First-principles data

formula, case, method, remark, result
"single Ta adatom on Ru(0001), with a quarter layer of O in hcp hollows (2×2)", reactive adsorption included, r2SCAN+rVV10, "this method missed its lab check; it reacts with the surface, and a lower structure may well be missing; the slab's magnetism may be an artefact", "atomic binding energy to the surface, referenced to the atom in vacuum (positive if bound) 8.68 eV"
amorphous InGaZnO4 with a low mass density of 5.53 g cm⁻³, "O atom (bonded to 1 Ga and 3 Zn; 3.57 Å from the defect) at an O vacancy holding one H (charge +1; as H on metal; the missing O was bonded to 1 In, 1 Ga and 1 Zn; nearest metals Zn at 1.9 Å, In at 2.1 Å, Ga at 2.7 Å, Zn at 3.4 Å and Zn at 3.4 Å)", r2SCAN, "not checked against measurements; a learned potential made the glass; includes a lasting rearrangement of the glass; without the cell's charged background, about 0.2 eV higher per unit of positive charge; with the core hole its sign may differ", initial-state oxygen 1s core-electron binding energy minus its mean value in the film without defects 0.69 eV; initial-state O 1s core-level binding energy shift relative to the same atom in the defect-free structure 0.18 eV
hydroxylated α-quartz SiO2(0001) (9.7 geminal silanols/nm²), "etch step (*O)SiF3 + HBr(g) → *OH + SiBrF3(g) (HBr breaking the last Si-O back bond; once the site has reacted with 1 HF), in-plane cell area of 1.44 nm²", r2SCAN+rVV10, -, Si-Br distance at the transition state (a bond that the reaction forms) 2.70 Å; O-H distance at the transition state (a bond that the reaction forms) 1.01 Å; scissile Br–H bond length in the transition structure 2.18 Å; scissile Si–O bond length in the transition structure 1.76 Å